DFT results

| compound | system | theory | remark | result |
|---|---|---|---|---|
| CH3 adsorbed on Al/Ni-terminated NiAl(110) | 0.94 nm² cell | RPBE//rev-vdW-DF2 | not checked against measurements; the surface itself rearranges; at best metastable in rev-vdW-DF2; a forced packing, past saturation | E_ads per adsorbate at 12.8 nm⁻² (average, negative = bound) -0.41 eV |
| SiHCl on the Si-terminated (021) facet of TiSi2 in the C49 structure (axis convention a < c < b) | - | rev-vdW-DF2 | - | q_Bader(ads) -0.05 e; ΔWF on adsorption, 1.36 nm² per adsorbate 0.04 eV; harmonic ν_max of the adsorbate 2115 cm^-1 |
| 4H-SiC (P63mc) doped with 7.6×10²⁰ cm⁻³ Sb (1.56% of the C sublattice) | periodic array of neutral dopants, site beside 4 Si (hexagonal), at the undoped r2SCAN lattice, site symmetry 3m, no spin-orbit coupling | DFT (r2SCAN) | not checked against measurements; another form is close in energy, and other methods may prefer it; the valence band edge is ill-defined | computed mean energy of the in-gap dopant band (VBM = 0) 0.19 eV; computed bottom of the impurity band in the band gap, measured from the valence band maximum 0.09 eV; computed highest energy of the in-gap dopant band relative to the VB edge 0.33 eV; electron occupancy of the impurity band in the bandgap 100 %; dopant (Sb) contribution to the in-gap defect band 26 %; fraction of the in-gap impurity band localized on the nearest neighbors of Sb 10 % |
| SnO2 (P42/mnm) with Sb on 4.17% of the Sn sites (1.1×10²¹ cm⁻³) | periodic array of neutral dopants, at the undoped r2SCAN lattice, no spin-orbit coupling | TASK on r²SCAN geometries | not checked against measurements | E_F relative to the CB edge (undoped host, equal number of excess electrons, jellium countercharge) 1.215 eV |
| beta-gallium oxide | O-site vacancy (V_O), charge +1, spin 1/2, on the O site with 3 Ga at a mean 1.91 Å, about Cs symmetry, nucleus: O with 4 Ga at 1.92 to 2.09 Å, 4.23 Å from the atom with the most spin | hybrid DFT (HSE06) | this charge is never the stable one | isotropic ¹⁷O hyperfine constant A_iso -24.1 MHz; A_dip(¹⁷O) (A∥ = A_iso + 2A_dip) -2.46 MHz; nuclear quadrupole coupling constant of ¹⁷O -2.61 MHz; quadrupolar asymmetry parameter η_Q 0.82; Voronoi spin population of the atom 0.019 electrons; s contribution to the site's PAW-sphere spin magnetisation 0.003 electrons |
| gas-phase reaction Al(CH3CH(CH2)CH3)2F → Al(CH3CH(CH2)CH3)(CH3)F + CH3CHCH2 | - | rev-vdW-DF2//PBE0-D3(BJ) | not checked against measurements | reaction enthalpy Δ_rH at T = 298 K 72.4 kJ/mol |
| Σ3 (11-1)//(-1-15) asymmetric [1-10] tilt grain boundary in cubic diamond Ge | - | DFT (r2SCAN) | not checked against measurements | work of cohesion of the perfect crystal across the grain-boundary planes 2.62 J/m^2 |
| atomic H adsorbed on α-cristobalite SiO2(101) with 4.9 Si-H per nm² | coverage 0.61 per nm², reacted: H2 (with H from the surface, unbound) | HSE06-D3//r²SCAN+rVV10 | not checked against measurements; other products may be lower | ΔE_ads, reactive, from the gas phase (exothermic < 0) -0.32 eV |